r2SCAN+rVV10 run on non-crystalline HfO2 with 6.7 surface OH groups per square nanometer, reaction [C2H3O2]* + Ru(tmm)(CO)3 → [C2H3O2]Ru(tmm)(CO)2* + CO (Ru(tmm)(CO)3 = tricarbonyl(trimethylenemethane)ruthenium) at a full inhibitor layer of acetic acid (bound by AcOH + OH* → C2H3O2* + H2O; 6.7 per nm²), less one molecule per cell,, simulation cell cross-section 1.19 nm² (remark: an unconfirmed saddle; one patch of a glass that a learned potential made) finished: Bader charge of the reacting O atom at the transition state = -1.24 e, Bader charge of the reacting Ru atom at the transition state = 0.90 e, Bader charge of the reacting C atom at the transition state = 1.17 e
r2SCAN+rVV10 run on amorphous SiO2 with 4.1 F per nm², etch step (*O)2SiF2 + F(g) → (*O)SiF3 + *O• (F• breaking the Si-O back bond, from the Si side), at a site where one Si atom starts bonded to F at 1.56, F at 1.58, O at 1.60, O at 1.61 Å, 1.45 nm² cell (remark: one patch of a glass that a learned potential made; one site of one small amorphous model; the saddle covers only a later part of the step; the surface is metastable, as it has a lower form) finished: Bader charge of the reacting O atom at the transition state = -1.08 e, Bader charge of the reacting Si atom at the transition state = 3.39 e, Bader charge of the reacting F atom at the transition state = -0.84 e
r2SCAN+rVV10 run on non-crystalline Al2O3 with 7.2 surface OH groups per square nanometer, reaction O-H* + GaMe3 → O-GaMe2* + CH4 (GaMe3 = trimethylgallium) at a full inhibitor layer of (dimethylamino)trimethylsilane (bound by SiMe3(NMe2) + H* → SiC3H9* + C2H7N; 2.7 per nm²), simulation cell cross-section 1.11 nm² (remark: one patch of a glass that a learned potential made; the slab has a lower form) finished: Bader charge of the reacting O atom at the transition state = -1.59 e, Bader charge of the reacting H atom at the transition state = 0.42 e, Bader charge of the reacting Ga atom at the transition state = 1.46 e, Bader charge of the reacting C atom at the transition state = -0.44 e